With DFT (PBEsol), we obtain for Ru/Cu(110) (single adatom, 1.5% biaxial tensile strain) (remark: the same calculation in r2SCAN+rVV10 missed its lab check on metal adatoms; the adatom is metastable, as it's lower once it enters or rearranges the surface) an energy of adsorption from the free atom (negative for stable adsorption) of -5.096 eV.
Calculations on a single Ru adatom on W(110) under 1.5% of biaxial tension with DFT (PBEsol) (remark: the same calculation in r2SCAN+rVV10 missed its lab check on metal adatoms) yield an energy of adsorption from the free atom (negative for stable adsorption) of -7.682 eV.